Relaxed structures from a DFT study of P at the Σ13 (320)[001] symmetric tilt grain boundary in fcc Cu

They can include metastable forms and reference structures, such as a clean host or a free molecule. Learned potentials proposed many of the starting structures, and made any amorphous part.

A periodic cell (Cu149P), relaxed in r2SCAN with the first 24 atoms held:
150
Lattice="5.3635 6.4461 0 -5.3635 6.4461 0 0 0 25.2424" pbc="T T T"
Cu -1.787 2.502 0
Cu 1.788 2.502 0
Cu -3.575 6.273 0
Cu 0 6.273 0
Cu 3.576 6.273 0
Cu 0 8.948 0
Cu -1.787 4.928 1.133
Cu 1.788 4.928 1.133
Cu 0 11.374 1.133
Cu 0 1.008 1.271
Cu -1.787 7.453 1.271
Cu 1.788 7.454 1.271
Cu 0 3.432 1.736
Cu -1.787 9.878 1.736
Cu 1.788 9.878 1.736
Cu 0 3.432 23.506
Cu -1.787 9.878 23.506
Cu 1.788 9.878 23.506
Cu 0 1.008 23.971
Cu -1.787 7.453 23.971
Cu 1.788 7.454 23.971
Cu -1.787 4.928 24.109
Cu 1.788 4.928 24.109
Cu 0 11.374 24.109
Cu -3.576 5.953 2.448
Cu 0.001 5.95 2.45
Cu 3.576 5.952 2.451
Cu 0 8.449 2.714
Cu 3.575 8.45 2.714
Cu -3.575 8.451 2.715
Cu -1.786 4.426 3.437
Cu 1.788 4.426 3.439
Cu -0.001 10.872 3.437
Cu 0 0.509 3.814
Cu -1.787 6.955 3.812
Cu 1.787 6.955 3.815
Cu 0 2.958 4.282
Cu -1.788 9.404 4.281
Cu 1.788 9.405 4.279
Cu -3.575 5.44 4.874
Cu 0.001 5.44 4.883
Cu 3.575 5.44 4.884
Cu -3.575 7.937 5.255
Cu -0.001 7.936 5.256
Cu 3.575 7.936 5.257
Cu -1.785 3.947 5.854
Cu 1.789 3.945 5.859
Cu -0.002 10.393 5.854
Cu -1.788 6.435 6.303
Cu 1.787 6.432 6.309
Cu 0 12.88 6.304
Cu -0.001 2.476 6.761
Cu -1.788 8.922 6.76
Cu 1.788 8.92 6.754
Cu -3.575 4.938 7.334
Cu 0.002 4.931 7.361
Cu 3.574 4.93 7.361
Cu -3.576 7.432 7.729
Cu -0.001 7.423 7.729
Cu 3.574 7.421 7.73
Cu -1.791 3.462 8.33
Cu 1.788 3.463 8.342
Cu 0.003 9.908 8.329
Cu -1.789 5.916 8.798
Cu 1.788 5.904 8.809
Cu 0.002 12.361 8.799
Cu -0.009 1.998 9.176
Cu -1.779 8.445 9.175
Cu 1.787 8.43 9.173
Cu -3.575 4.434 9.823
Cu -0.018 4.412 9.917
Cu 3.594 4.413 9.917
Cu -3.576 6.941 10.159
Cu -0.01 6.905 10.166
Cu 3.586 6.905 10.167
Cu -1.82 2.99 10.886
Cu 1.789 2.986 10.873
Cu 0.031 9.436 10.88
Cu -1.825 5.417 11.35
Cu 1.787 5.401 11.348
Cu 0.04 11.862 11.351
Cu -0.018 1.51 11.485
Cu 1.787 7.886 11.473
Cu -1.77 7.956 11.484
Cu 0.041 3.917 12.618
Cu -0.011 6.583 12.619
Cu 3.587 6.582 12.619
Cu -3.574 6.696 12.623
Cu -1.829 10.364 12.614
P 1.792 10.457 12.762
Cu 1.788 7.931 13.745
Cu -0.016 1.517 13.757
Cu -1.771 7.964 13.756
Cu -1.813 5.432 13.894
Cu 1.786 5.423 13.893
Cu 0.026 11.878 13.894
Cu -1.803 3.006 14.36
Cu 1.789 3.001 14.365
Cu 0.016 9.453 14.359
Cu -0.003 6.921 15.07
Cu 3.578 6.92 15.068
Cu -3.574 6.957 15.089
Cu -0.008 4.428 15.333
Cu 3.584 4.428 15.332
Cu -3.575 4.446 15.405
Cu -0.011 2.01 16.064
Cu 1.788 8.435 16.067
Cu -1.775 8.456 16.063
Cu -1.783 5.927 16.445
Cu 1.788 5.915 16.438
Cu -0.004 12.373 16.445
Cu -1.791 3.472 16.913
Cu 1.789 3.47 16.903
Cu 0.003 9.918 16.912
Cu -3.575 7.441 17.513
Cu 0.001 7.432 17.512
Cu 3.575 7.433 17.511
Cu -3.576 4.945 17.897
Cu 0.003 4.938 17.885
Cu 3.572 4.939 17.885
Cu 0 2.483 18.482
Cu -1.786 8.929 18.482
Cu 1.788 8.929 18.485
Cu -1.787 6.442 18.939
Cu 1.788 6.44 18.935
Cu -0.001 12.889 18.938
Cu -1.785 3.954 19.388
Cu 1.788 3.95 19.386
Cu -0.003 10.401 19.388
Cu -3.575 7.943 19.987
Cu 0.001 7.942 19.985
Cu 3.576 7.943 19.985
Cu -3.576 5.446 20.363
Cu 0.001 5.446 20.36
Cu 3.574 5.447 20.361
Cu 0.001 2.963 20.96
Cu -1.787 9.408 20.961
Cu 1.787 9.411 20.96
Cu -0.001 0.514 21.43
Cu -1.787 6.959 21.429
Cu 1.788 6.959 21.428
Cu -1.787 4.43 21.804
Cu 1.789 4.43 21.803
Cu -0.001 10.877 21.805
Cu -3.575 8.453 22.527
Cu 0.001 8.452 22.527
Cu 3.575 8.453 22.527
Cu -3.575 5.953 22.792
Cu 0.001 5.953 22.792
Cu 3.575 5.954 22.793

A slab (Cu150P), relaxed in r2SCAN with the first 24 atoms held:
151
Lattice="5.3635 6.4461 0 -5.3635 6.4461 0 0 0 37.28" pbc="T T F"
Cu 0.001 3.443 16.398
Cu -1.787 9.889 16.398
Cu 1.788 9.889 16.398
Cu 0.001 1.024 16.873
Cu -1.787 7.47 16.873
Cu 1.788 7.47 16.873
Cu -1.787 4.942 17.011
Cu 1.788 4.942 17.011
Cu 0.001 11.388 17.011
Cu -1.787 2.52 18.138
Cu 1.788 2.519 18.138
Cu -3.575 6.287 18.144
Cu 0.001 6.287 18.144
Cu 3.576 6.287 18.144
Cu 0.001 8.966 18.138
Cu -1.787 4.937 19.281
Cu 1.788 4.937 19.281
Cu 0.001 11.383 19.281
Cu 0.001 1.023 19.424
Cu -1.787 7.469 19.424
Cu 1.788 7.469 19.424
Cu 0.001 3.444 19.907
Cu -1.787 9.89 19.907
Cu 1.788 9.89 19.907
P -1.785 10.298 6.157
Cu -1.786 7.968 6.444
Cu -0.055 1.467 6.5
Cu 1.849 7.913 6.5
Cu 1.909 5.429 6.857
Cu -1.785 5.504 6.925
Cu -0.117 11.875 6.857
Cu 1.754 2.965 7.317
Cu 0.039 9.411 7.317
Cu -1.785 3.01 7.361
Cu -3.613 6.909 7.783
Cu 0.042 6.91 7.783
Cu 3.578 6.973 7.895
Cu -3.585 4.468 8.268
Cu 0.015 4.469 8.268
Cu 3.578 4.458 8.431
Cu 0.014 2.01 8.852
Cu -1.786 8.41 8.862
Cu 1.778 8.456 8.852
Cu -1.786 5.962 9.32
Cu 1.777 5.96 9.345
Cu 0.015 12.405 9.345
Cu -1.786 3.485 9.817
Cu 1.772 3.47 9.829
Cu 0.019 9.915 9.828
Cu 0.002 7.449 10.335
Cu -3.574 7.45 10.335
Cu 3.577 7.449 10.356
Cu -3.564 4.965 10.793
Cu -0.007 4.964 10.792
Cu 3.577 4.966 10.826
Cu -0.005 2.481 11.335
Cu -1.786 8.939 11.325
Cu 1.796 8.927 11.336
Cu 0.01 0.014 11.827
Cu -1.786 6.462 11.808
Cu 1.78 6.459 11.826
Cu -1.787 3.961 12.284
Cu 1.779 3.964 12.283
Cu 0.012 10.411 12.283
Cu -3.572 7.952 12.847
Cu -0.002 7.952 12.846
Cu 3.577 7.945 12.854
Cu -3.566 5.462 13.26
Cu -0.007 5.462 13.261
Cu 3.577 5.466 13.267
Cu 0 2.97 13.834
Cu -1.787 9.423 13.828
Cu 1.79 9.416 13.834
Cu 0.005 0.526 14.325
Cu -1.788 6.975 14.316
Cu 1.784 6.973 14.324
Cu -1.787 4.438 14.705
Cu 1.787 4.443 14.7
Cu 0.003 10.889 14.701
Cu -3.573 8.465 15.408
Cu -0.001 8.466 15.41
Cu 3.576 8.461 15.409
Cu -3.573 5.968 15.692
Cu -0.002 5.968 15.693
Cu 3.576 5.968 15.694
Cu -3.575 5.97 20.595
Cu 0.001 5.97 20.596
Cu 3.576 5.969 20.597
Cu -3.575 8.465 20.885
Cu 0.001 8.465 20.884
Cu 3.576 8.464 20.881
Cu -1.786 4.444 21.593
Cu 1.789 4.445 21.594
Cu 0.001 10.89 21.593
Cu 0.001 0.53 21.972
Cu -1.787 6.976 21.972
Cu 1.789 6.976 21.972
Cu 0.001 2.976 22.46
Cu -1.787 9.423 22.461
Cu 1.79 9.422 22.46
Cu -3.574 5.467 23.027
Cu 0.001 5.467 23.028
Cu 3.577 5.467 23.029
Cu -3.574 7.957 23.444
Cu 0.002 7.957 23.444
Cu 3.577 7.957 23.443
Cu -1.787 3.97 24.017
Cu 1.789 3.97 24.017
Cu 0.001 10.416 24.017
Cu 0.001 0.02 24.47
Cu -1.787 6.466 24.47
Cu 1.789 6.466 24.469
Cu 0.001 2.493 24.96
Cu -1.787 8.939 24.961
Cu 1.789 8.939 24.96
Cu -3.575 4.972 25.486
Cu 0.001 4.972 25.487
Cu 3.577 4.971 25.488
Cu -3.575 7.461 25.947
Cu 0.001 7.46 25.946
Cu 3.577 7.46 25.946
Cu -1.787 3.484 26.484
Cu 1.789 3.485 26.483
Cu 0.002 9.931 26.483
Cu -1.787 5.969 26.954
Cu 1.79 5.97 26.954
Cu 0.002 12.416 26.954
Cu 0.002 2.011 27.443
Cu -1.786 8.458 27.443
Cu 1.789 8.457 27.443
Cu -3.574 4.482 27.95
Cu 0.002 4.482 27.95
Cu 3.578 4.482 27.951
Cu -3.574 6.98 28.417
Cu 0.002 6.979 28.416
Cu 3.578 6.98 28.416
Cu -1.786 2.983 29.001
Cu 1.79 2.983 29
Cu 0.002 9.429 29
Cu -1.786 5.468 29.465
Cu 1.79 5.469 29.464
Cu 0.002 11.915 29.465
Cu 0.002 1.516 29.917
Cu -1.786 7.962 29.917
Cu 1.79 7.962 29.916
Cu 0.003 3.998 30.353
Cu -1.785 10.444 30.353
Cu 1.79 10.444 30.353
Cu -3.574 6.477 30.774
Cu 0.002 6.476 30.772
Cu 3.578 6.478 30.773

A slab (Cu149P), relaxed in r2SCAN with the first 24 atoms held:
150
Lattice="5.3635 6.4461 0 -5.3635 6.4461 0 0 0 37.28" pbc="T T F"
Cu 0.001 3.443 16.398
Cu -1.787 9.889 16.398
Cu 1.788 9.889 16.398
Cu 0.001 1.024 16.873
Cu -1.787 7.47 16.873
Cu 1.788 7.47 16.873
Cu -1.787 4.942 17.011
Cu 1.788 4.942 17.011
Cu 0.001 11.388 17.011
Cu -1.787 2.52 18.138
Cu 1.788 2.519 18.138
Cu -3.575 6.287 18.144
Cu 0.001 6.287 18.144
Cu 3.576 6.287 18.144
Cu 0.001 8.966 18.138
Cu -1.787 4.937 19.281
Cu 1.788 4.937 19.281
Cu 0.001 11.383 19.281
Cu 0.001 1.023 19.424
Cu -1.787 7.469 19.424
Cu 1.788 7.469 19.424
Cu 0.001 3.444 19.907
Cu -1.787 9.89 19.907
Cu 1.788 9.89 19.907
Cu 0.055 1.545 6.517
Cu -1.839 7.992 6.518
P 1.788 7.871 6.624
Cu -1.835 5.498 6.941
Cu 1.789 5.527 6.91
Cu 0.05 11.945 6.941
Cu -1.885 2.969 7.304
Cu 0.1 9.416 7.305
Cu 1.789 3.049 7.366
Cu -0.021 6.952 7.819
Cu 3.599 6.953 7.818
Cu -3.574 6.981 7.86
Cu -0.043 4.439 8.234
Cu 3.622 4.44 8.234
Cu -3.575 4.493 8.338
Cu -0.013 2.022 8.869
Cu 1.789 8.438 8.919
Cu -1.772 8.469 8.869
Cu 1.789 5.937 9.333
Cu -1.777 5.973 9.347
Cu -0.008 12.419 9.347
Cu -1.787 3.488 9.822
Cu 1.789 3.493 9.814
Cu 0.001 9.934 9.822
Cu -0.004 7.444 10.358
Cu 3.582 7.443 10.358
Cu -3.575 7.461 10.352
Cu -3.575 4.973 10.804
Cu 0.001 4.966 10.786
Cu 3.577 4.965 10.786
Cu 0.002 2.491 11.335
Cu -1.788 8.936 11.335
Cu 1.788 8.936 11.346
Cu 0.003 0.015 11.831
Cu -1.79 6.461 11.831
Cu 1.789 6.463 11.812
Cu -1.782 3.97 12.283
Cu 1.789 3.966 12.279
Cu -0.004 10.415 12.284
Cu -3.575 7.952 12.855
Cu -0.003 7.954 12.857
Cu 3.581 7.955 12.857
Cu -3.575 5.46 13.264
Cu 0.004 5.463 13.26
Cu 3.573 5.463 13.26
Cu 0.003 2.974 13.835
Cu -1.789 9.42 13.835
Cu 1.788 9.423 13.838
Cu 0 0.527 14.323
Cu -1.786 6.972 14.323
Cu 1.788 6.975 14.313
Cu -1.784 4.44 14.705
Cu 1.788 4.44 14.703
Cu -0.002 10.888 14.704
Cu -3.575 8.463 15.411
Cu 0.001 8.464 15.412
Cu 3.575 8.464 15.413
Cu -3.575 5.965 15.691
Cu 0.003 5.967 15.693
Cu 3.574 5.967 15.694
Cu -3.575 5.97 20.595
Cu -0.001 5.968 20.596
Cu 3.577 5.968 20.597
Cu -3.575 8.465 20.882
Cu 0 8.464 20.886
Cu 3.576 8.464 20.886
Cu -1.787 4.443 21.593
Cu 1.789 4.443 21.592
Cu 0.001 10.889 21.593
Cu 0.001 0.529 21.972
Cu -1.787 6.975 21.973
Cu 1.788 6.974 21.97
Cu 0.001 2.974 22.46
Cu -1.787 9.42 22.46
Cu 1.789 9.421 22.459
Cu -3.574 5.465 23.028
Cu 0.001 5.464 23.028
Cu 3.577 5.464 23.028
Cu -3.575 7.953 23.443
Cu 0.001 7.953 23.445
Cu 3.577 7.954 23.445
Cu -1.787 3.966 24.016
Cu 1.789 3.966 24.015
Cu 0.001 10.413 24.016
Cu 0.001 0.016 24.469
Cu -1.787 6.462 24.47
Cu 1.789 6.462 24.467
Cu 0.001 2.489 24.96
Cu -1.787 8.935 24.96
Cu 1.788 8.935 24.959
Cu -3.575 4.968 25.486
Cu 0.001 4.967 25.487
Cu 3.577 4.967 25.487
Cu -3.575 7.456 25.945
Cu 0.001 7.456 25.947
Cu 3.577 7.456 25.947
Cu -1.787 3.48 26.482
Cu 1.789 3.48 26.482
Cu 0 9.926 26.482
Cu -1.787 5.965 26.954
Cu 1.789 5.965 26.952
Cu 0.001 12.411 26.954
Cu 0.002 2.006 27.443
Cu -1.787 8.453 27.442
Cu 1.789 8.453 27.442
Cu -3.574 4.477 27.95
Cu 0.001 4.477 27.951
Cu 3.577 4.477 27.95
Cu -3.574 6.975 28.416
Cu 0.001 6.975 28.416
Cu 3.577 6.975 28.416
Cu -1.786 2.978 28.999
Cu 1.79 2.978 28.999
Cu 0.002 9.424 28.999
Cu -1.787 5.464 29.464
Cu 1.789 5.464 29.464
Cu 0.003 11.91 29.464
Cu 0.002 1.511 29.917
Cu -1.786 7.958 29.916
Cu 1.789 7.958 29.916
Cu 0.001 3.993 30.353
Cu -1.786 10.44 30.352
Cu 1.79 10.44 30.353
Cu -3.573 6.473 30.774
Cu 0.001 6.472 30.772
Cu 3.578 6.473 30.771

A slab (Cu150P), relaxed in r2SCAN with the first 24 atoms held:
151
Lattice="5.3635 6.4461 0 -5.3635 6.4461 0 0 0 37.28" pbc="T T F"
Cu 0.001 3.443 16.398
Cu -1.787 9.889 16.398
Cu 1.788 9.889 16.398
Cu 0.001 1.024 16.873
Cu -1.787 7.47 16.873
Cu 1.788 7.47 16.873
Cu -1.787 4.942 17.011
Cu 1.788 4.942 17.011
Cu 0.001 11.388 17.011
Cu -1.787 2.52 18.138
Cu 1.788 2.519 18.138
Cu -3.575 6.287 18.144
Cu 0.001 6.287 18.144
Cu 3.576 6.287 18.144
Cu 0.001 8.966 18.138
Cu -1.787 4.937 19.281
Cu 1.788 4.937 19.281
Cu 0.001 11.383 19.281
Cu 0.001 1.023 19.424
Cu -1.787 7.469 19.424
Cu 1.788 7.469 19.424
Cu 0.001 3.444 19.907
Cu -1.787 9.89 19.907
Cu 1.788 9.89 19.907
P 3.578 6.605 5.709
Cu -0.059 1.492 6.451
Cu -1.785 7.931 6.512
Cu 1.85 7.937 6.451
Cu -1.786 5.482 6.936
Cu 1.896 5.452 6.855
Cu -0.104 11.898 6.854
Cu 1.768 2.951 7.347
Cu 0.025 9.397 7.347
Cu -1.787 3.022 7.378
Cu -3.603 6.933 7.806
Cu 0.031 6.933 7.806
Cu 3.577 6.979 8.006
Cu -3.615 4.465 8.239
Cu 0.042 4.464 8.238
Cu 3.578 4.421 8.312
Cu 0.02 2.011 8.871
Cu -1.786 8.434 8.856
Cu 1.772 8.457 8.871
Cu -1.786 5.95 9.329
Cu 1.767 5.952 9.345
Cu 0.024 12.398 9.344
Cu -1.787 3.483 9.811
Cu 1.795 3.488 9.819
Cu -0.005 9.934 9.819
Cu -3.565 7.445 10.347
Cu -0.008 7.444 10.348
Cu 3.576 7.458 10.393
Cu -3.569 4.956 10.792
Cu -0.004 4.956 10.792
Cu 3.576 4.976 10.797
Cu 0.011 2.489 11.334
Cu -1.787 8.934 11.327
Cu 1.778 8.935 11.333
Cu 0.009 0.014 11.828
Cu -1.788 6.453 11.82
Cu 1.78 6.46 11.829
Cu -1.787 3.956 12.278
Cu 1.791 3.966 12.282
Cu -0.002 10.412 12.282
Cu -3.569 7.951 12.852
Cu -0.005 7.951 12.852
Cu 3.577 7.959 12.865
Cu -3.572 5.458 13.258
Cu -0.002 5.458 13.259
Cu 3.577 5.464 13.259
Cu 0.006 2.972 13.836
Cu -1.787 9.42 13.835
Cu 1.784 9.419 13.836
Cu 0.002 0.528 14.319
Cu -1.787 6.971 14.321
Cu 1.787 6.974 14.319
Cu -1.787 4.437 14.702
Cu 1.79 4.442 14.703
Cu 0 10.888 14.703
Cu -3.575 8.464 15.412
Cu 0 8.463 15.412
Cu 3.576 8.464 15.416
Cu -3.575 5.967 15.691
Cu 0 5.966 15.691
Cu 3.576 5.969 15.691
Cu -3.575 5.967 20.596
Cu 0 5.968 20.596
Cu 3.577 5.968 20.596
Cu -3.575 8.462 20.883
Cu 0 8.463 20.884
Cu 3.576 8.463 20.884
Cu -1.787 4.441 21.593
Cu 1.789 4.442 21.593
Cu 0.001 10.887 21.593
Cu 0.002 0.526 21.972
Cu -1.787 6.972 21.972
Cu 1.788 6.973 21.972
Cu 0.002 2.972 22.46
Cu -1.787 9.418 22.46
Cu 1.789 9.418 22.46
Cu -3.574 5.461 23.028
Cu 0.001 5.462 23.027
Cu 3.577 5.462 23.027
Cu -3.574 7.951 23.444
Cu 0.001 7.951 23.444
Cu 3.578 7.951 23.443
Cu -1.786 3.963 24.016
Cu 1.789 3.964 24.016
Cu 0.001 10.41 24.016
Cu 0.002 0.013 24.468
Cu -1.787 6.46 24.469
Cu 1.789 6.46 24.469
Cu 0.002 2.486 24.96
Cu -1.787 8.932 24.961
Cu 1.789 8.932 24.96
Cu -3.574 4.964 25.486
Cu 0.001 4.964 25.486
Cu 3.577 4.965 25.486
Cu -3.574 7.453 25.946
Cu 0.002 7.453 25.946
Cu 3.577 7.453 25.945
Cu -1.786 3.477 26.482
Cu 1.789 3.477 26.483
Cu 0.002 9.923 26.482
Cu -1.786 5.962 26.953
Cu 1.79 5.961 26.953
Cu 0.002 12.407 26.953
Cu 0.002 2.003 27.442
Cu -1.786 8.449 27.442
Cu 1.79 8.449 27.442
Cu -3.573 4.474 27.949
Cu 0.002 4.473 27.949
Cu 3.578 4.473 27.949
Cu -3.574 6.971 28.416
Cu 0.002 6.971 28.416
Cu 3.578 6.971 28.415
Cu -1.785 2.974 28.999
Cu 1.791 2.974 29
Cu 0.003 9.42 28.999
Cu -1.785 5.46 29.464
Cu 1.79 5.459 29.464
Cu 0.003 11.905 29.464
Cu 0.002 1.507 29.916
Cu -1.785 7.953 29.916
Cu 1.791 7.953 29.916
Cu 0.003 3.989 30.352
Cu -1.785 10.435 30.352
Cu 1.791 10.435 30.352
Cu -3.573 6.468 30.772
Cu 0.003 6.468 30.772
Cu 3.578 6.467 30.771

A slab (Cu149P), relaxed in r2SCAN with the first 24 atoms held:
150
Lattice="5.3635 6.4461 0 -5.3635 6.4461 0 0 0 37.28" pbc="T T F"
Cu 0.001 3.443 16.398
Cu -1.787 9.889 16.398
Cu 1.788 9.889 16.398
Cu 0.001 1.024 16.873
Cu -1.787 7.47 16.873
Cu 1.788 7.47 16.873
Cu -1.787 4.942 17.011
Cu 1.788 4.942 17.011
Cu 0.001 11.388 17.011
Cu -1.787 2.52 18.138
Cu 1.788 2.519 18.138
Cu -3.575 6.287 18.144
Cu 0.001 6.287 18.144
Cu 3.576 6.287 18.144
Cu 0.001 8.966 18.138
Cu -1.787 4.937 19.281
Cu 1.788 4.937 19.281
Cu 0.001 11.383 19.281
Cu 0.001 1.023 19.424
Cu -1.787 7.469 19.424
Cu 1.788 7.469 19.424
Cu 0.001 3.444 19.907
Cu -1.787 9.89 19.907
Cu 1.788 9.89 19.907
Cu 0.018 1.488 6.529
Cu -1.803 7.934 6.53
Cu -1.773 5.482 6.956
Cu 1.79 5.452 6.969
Cu -0.012 11.928 6.956
Cu -1.774 2.989 7.388
Cu 1.789 2.982 7.372
Cu -0.012 9.435 7.389
Cu -3.575 6.934 7.849
Cu 0.026 6.96 7.831
Cu 3.552 6.96 7.831
Cu -3.574 4.454 8.288
Cu 0.003 4.465 8.294
Cu 3.575 4.465 8.295
Cu 1.79 8.437 8.79
Cu -0.003 2.006 8.871
Cu -1.782 8.452 8.872
Cu 1.789 5.975 9.336
Cu -1.784 5.965 9.359
Cu -0.001 12.411 9.358
Cu -1.799 3.483 9.822
Cu 1.789 3.485 9.834
Cu 0.013 9.93 9.823
Cu 0.011 7.453 10.345
Cu 3.566 7.453 10.345
Cu -3.575 7.454 10.351
Cu -3.575 4.968 10.804
Cu 0.002 4.962 10.8
Cu 3.575 4.962 10.8
Cu -0.006 2.487 11.334
Cu -1.78 8.934 11.334
Cu 1.789 8.933 11.324
Cu -0.004 0.017 11.826
Cu -1.783 6.463 11.826
Cu 1.789 6.456 11.818
Cu -1.789 3.965 12.283
Cu 1.788 3.96 12.29
Cu 0.003 10.411 12.284
Cu -3.575 7.952 12.849
Cu 0.005 7.951 12.851
Cu 3.572 7.951 12.851
Cu -3.575 5.465 13.261
Cu 0.002 5.46 13.262
Cu 3.576 5.46 13.262
Cu -0.002 2.971 13.833
Cu -1.784 9.417 13.832
Cu 1.789 9.418 13.832
Cu 0 0.528 14.32
Cu -1.786 6.974 14.32
Cu 1.789 6.97 14.317
Cu -1.788 4.441 14.703
Cu 1.789 4.439 14.704
Cu 0.003 10.887 14.703
Cu -3.575 8.463 15.409
Cu 0.002 8.463 15.413
Cu 3.575 8.463 15.412
Cu -3.575 5.969 15.692
Cu 0.001 5.968 15.693
Cu 3.576 5.968 15.694
Cu -3.575 5.969 20.596
Cu -0.002 5.968 20.597
Cu 3.579 5.968 20.597
Cu -3.574 8.466 20.883
Cu 0 8.464 20.884
Cu 3.577 8.464 20.884
Cu -1.788 4.443 21.594
Cu 1.789 4.446 21.593
Cu 0.002 10.889 21.594
Cu 0.003 0.53 21.972
Cu -1.789 6.976 21.972
Cu 1.789 6.976 21.965
Cu 0.002 2.977 22.46
Cu -1.787 9.423 22.461
Cu 1.789 9.418 22.463
Cu -3.574 5.464 23.028
Cu -0.001 5.467 23.029
Cu 3.58 5.467 23.029
Cu -3.574 7.958 23.442
Cu -0.003 7.955 23.442
Cu 3.582 7.955 23.442
Cu -1.789 3.965 24.017
Cu 1.789 3.971 24.016
Cu 0.004 10.411 24.017
Cu 0.008 0.018 24.468
Cu -1.793 6.465 24.468
Cu 1.789 6.473 24.453
Cu 0.004 2.493 24.963
Cu -1.789 8.939 24.964
Cu 1.789 8.93 24.967
Cu -3.574 4.962 25.491
Cu -0.007 4.97 25.482
Cu 3.586 4.97 25.482
Cu -0.008 7.458 25.946
Cu 3.587 7.459 25.945
Cu -3.574 7.459 25.952
Cu -1.791 3.474 26.489
Cu 1.789 3.494 26.482
Cu 0.007 9.92 26.489
Cu 1.79 5.974 26.906
Cu -1.795 5.961 26.954
Cu 0.012 12.408 26.954
Cu 0.008 2.011 27.449
Cu -1.791 8.457 27.449
Cu 1.79 8.45 27.456
Cu -3.573 4.466 27.968
Cu -0.019 4.469 27.952
Cu 3.6 4.469 27.952
Cu -3.573 6.958 28.426
Cu -0.015 6.981 28.41
Cu 3.596 6.981 28.409
Cu 1.791 2.942 28.97
Cu -1.746 2.987 29.043
Cu -0.036 9.433 29.043
Cu 1.79 5.5 29.285
Cu -1.755 5.454 29.488
Cu -0.026 11.9 29.487
Cu -0.023 1.474 29.93
Cu -1.759 7.92 29.929
Cu 1.791 7.996 29.898
Cu 0.107 3.969 30.437
Cu -1.889 10.416 30.436
Cu 1.791 10.449 30.357
Cu -3.572 6.463 30.772
Cu 0.069 6.463 30.831
Cu 3.513 6.463 30.831
P 1.791 5.12 31.577
